{"compound": "CsAgOsO4", "space_group": "I-4, No. 82", "method": "r2SCAN+D3(BJ)", "remark": "doubtful", "static dielectric constant ε_0": 6}
{"compound": "CdCN2", "space_group": "R-3m", "system": "+2.4% shear strain between [11-20] and [1-100]", "method": "r2SCAN+D3(BJ)", "static dielectric constant ε_0": 11}
{"compound": "KBiSSe", "space_group": "R3m, No. 160", "method": "GGA-PBEsol", "static dielectric constant ε_0": 33}
{"compound": "Fr2CsH3", "space_group": "I4/mmm, No. 139", "system": "lattice parameters set to Fr2RbH3 values", "method": "GGA-PBEsol", "static dielectric constant ε_0": 11}